CoSrO₆Br [No. 149], +0.5% uniaxial strain along [0001] / TASK / computed band gap Eg 1.5 eV